{"compound": "AgI", "space_group": "No. 194", "method": "r2SCAN+D4", "volumetric mass density [g cm⁻³]": 6.19, "energy relative to the most stable decomposition products [meV atom⁻¹]": 60, "measured": "AgI (phase not stated): density 5.68 g/cm³ (298 K)"}
{"compound": "TaAlO₄", "space_group": "No. 13", "method": "G0W0@r2SCAN (with r2SCAN's spin-orbit coupling added)", "theoretical spin-orbit-corrected G0W0 minimum direct gap [eV]": 6.20, "theoretical energy of the minimum direct gap above E_g in G₀W₀ with SO coupling [eV]": 0.27}
{"compound": "HgBO2", "space_group": "C2", "method": "r2SCAN+rVV10", "magnetic moment per atom [μ_B/atom]": 0.00}
{"compound": "PbTe", "space_group": "No. 166", "system": "temperature: 600, bands: hse06, doping: 20", "method": "Boltzmann transport at a constant relaxation time (r2SCAN's bands fitted to HSE06's, with spin-orbit coupling)", "Seebeck coefficient at 600 K and a hole concentration of 10²⁰ cm⁻³ in the constant relaxation time approximation [μV K⁻¹]": 166, "conductivity effective mass at a hole concentration of 10²⁰ cm⁻³ and 600 K [m_0]": 0.44, "complexity factor N_v*K* at a hole doping level of 10²⁰ cm⁻³ and T = 600 K": 2.3, "maximum p-type power factor at 600 K (τ = 10 fs) [μW/(cm K²)]": 60.8, "best-axis power factor S²σ at optimal hole doping at 600 K for a relaxation time of 10 fs [μW/(cm K²)]": 128.4, "p-type power factor anisotropy at 600 K (best-axis peak over worst-axis value at the same doping)": 4.3}
{"compound": "ZnRb₆Te₄", "space_group": "No. 186", "method": "an optimally tuned hybrid (PBE-based, with a spin-orbit correction)", "offset of the lowest direct gap above the band gap, calculated with the optimally tuned hybrid [eV]": 0.00}
{"compound": "CrSCl", "space_group": "No. 216", "method": "DFT-HSE06", "theoretical E_g [eV]": 2.77}
{"compound": "V₆Si₅", "space_group": "No. 72", "method": "DFT-r2SCAN", "theoretical E_g [eV]": 0.00}
{"compound": "TaTiH₇As₄O₁₈", "space_group": "No. 1", "method": "DFT-r2SCAN", "volumetric mass density [g cm⁻³]": 4.01, "energy relative to the most stable decomposition products [meV atom⁻¹]": 35, "cohesive energy per atom [eV per atom]": 4.53}
{"compound": "L21 AlHfRu₂", "system": "pair: Al Hf", "method": "PET-MAD, in a cluster expansion on structures that the potential relaxed and DFT didn't", "order–disorder transition temperature from an MLIP-based cluster expansion [K]": 1076, "temperature at which the structure becomes fully disordered in a cluster expansion trained on machine-learning potential energies [K]": 1116, "anti-site defect concentration at T = 1000 K (MLIP-trained CE) [%]": 10.4, "energy of ordering from the cluster expansion of a machine-learned force field [meV atom⁻¹]": 35}
{"compound": "Cs2UO4", "space_group": "I4/mmm", "method": "DFT-r2SCAN", "volume per atom [Å^3/atom]": 20.7}
{"compound": "BiPd₅CsS₂", "space_group": "No. 38", "method": "r2SCAN+rVV10, from the Fermi surface", "⟨ω_p⟩ [eV]": 3.56}
{"compound": "Cu2ZnGeSe4", "space_group": "I-4", "method": "r2SCAN+rVV10", "effective hole mass m_h* along the direction of largest mass [m_0]": 0.64, "energy separation to the next band at the valence band maximum [eV]": 0.08, "smallest splitting between the lowest and next conduction bands near the conduction band minimum [eV]": 1.44, "minimum energy spacing between the highest and second-highest valence bands near the band edge [eV]": 0.00, "max(⟨m_e*⟩, ⟨m_h*⟩) [m_0]": 0.58}
{"compound": "CuAcO₃", "space_group": "No. 221", "method": "DFT-r2SCAN", "volumetric mass density [g cm⁻³]": 9.38, "energy relative to the most stable decomposition products [meV atom⁻¹]": -76, "cohesive energy per atom [eV per atom]": 5.47, "DOS at the Fermi level [per eV per atom]": 0.07}
{"compound": "CuGeP₂", "space_group": "No. 115", "method": "linear response in PBEsol", "λ_e-ph": 0.31}
{"compound": "AgPtLi₄", "space_group": "No. 164", "method": "phonons alone in r2SCAN, at 300 K", "r2SCAN electron mean free path at 300 K [nm]": 13.7}
{"compound": "Pd₂Mg₂Sr", "space_group": "No. 129", "method": "DFT-r2SCAN", "ΔE_f [eV per atom]": -0.54}
{"compound": "SeCl₄", "space_group": "No. 141", "method": "DFT-r2SCAN", "volumetric mass density [g cm⁻³]": 2.12, "energy relative to the most stable decomposition products [meV atom⁻¹]": 175, "cohesive energy per atom [eV per atom]": 1.81, "measured": "SeCl4 (C2/c): density 2.6 g/cm³ (298 K)"}
{"compound": "GaRb₂Cl₇", "space_group": "No. 11", "method": "DFT-HSE06", "high-frequency dielectric constant": 2.45, "frequency of the lowest Γ-point optical mode [cm-1]": -18, "top of the phonon spectrum at Γ with the LO–TO correction applied [cm-1]": 408}
{"compound": "InTe", "space_group": "No. 129", "method": "r2SCAN+rVV10", "ΔE_f [eV per atom]": -0.29, "measured": "InTe (I4/mcm): formation enthalpy -17.2 kcal/mol, or -0.373 eV/atom (298 K)"}
{"compound": "K2PtP2", "space_group": "Cmcm", "method": "DFT-r2SCAN", "ΔE_f [eV per atom]": -0.43}
{"compound": "CaHSeI", "space_group": "No. 12", "method": "r2SCAN+rVV10", "volume per atom [Å^3/atom]": 28.9}
{"compound": "WScO₄", "space_group": "No. 65", "method": "r2SCAN+U", "magnetic moment per atom [μ_B/atom]": 0.00}
{"compound": "Pt₆Si", "space_group": "No. 123", "method": "DFT-r2SCAN", "α_sol (flat surface) [%]": 32, "plasmonic figure of merit −ε′/ε″ at 633 nm": 0.44, "R(633 nm) [%]": 65, "luminous transmittance in daylight (10 nm film) [%]": 23, "633 nm reflectivity contrast between light polarizations [points]": 10, "average interband ε_2 from 800 to 2500 nm": 41.9}
{"compound": "RuZn₃S₈", "space_group": "No. 148", "method": "DFT-r2SCAN", "theoretical E_g (direct) [eV]": 0.69}